{"formula": "SO2", "sg": "P1", "case": "at 2 GPa", "xc": "PET-MAD-S 1.6+D3(BJ) (machine-learned potential)", "lowest ω_opt(Γ) (< 0 if imaginary) [cm⁻¹]": 75.75}
{"formula": "Ge1 Sn7", "sg": "Cm", "case": "external pressure of 2 GPa", "xc": "hybrid DFT (HSE06)", "volume per atom [Å3/atom]": 32.2}
{"formula": "Ir1 Ni1 Pt1 Zr1", "sg": "Pmmm", "xc": "hybrid DFT (HSE06)", "total magnetic moment per atom [μB per atom]": 0.21}
{"formula": "In1 Ni6 Sn5", "sg": "R32", "xc": "BEEF-vdW", "DOS near E_F (about ±0.4 eV) [states/eV per atom]": 0.551}
{"formula": "Ag1 La1 O1 Se1", "sg": "P4/nmm", "case": "under uniaxial strain of -1% in the [001] direction", "xc": "PBEsol+D3", "calculated smallest direct gap [eV]": 1.237}
{"formula": "As1 Cd1 K1", "sg": "P4/nmm", "xc": "TPSSh", "calculated energy gap [eV]": 0.90}
{"formula": "Ba2SrNa", "sg": "F-43m", "case": "on the lattice of Ba2SrCa", "xc": "DFT-PBEsol", "λ_e-ph": 0.751, "electronic mean free path at T = 300 K [nm]": 2.467}
{"formula": "Se1 Sn1 Te1 Zn1", "sg": "Pm", "xc": "HISS", "calculated smallest direct gap [eV]": 0.693}